At the MACE-MPA-0 (machine-learned potential) level, TaTiNbN3 in No. 107 shows a formation energy per atom of -1.24 eV atom⁻¹.
According to DFT (PBEsol), Cs2PdC2 in No. 164 has a compression modulus of 33 GPa.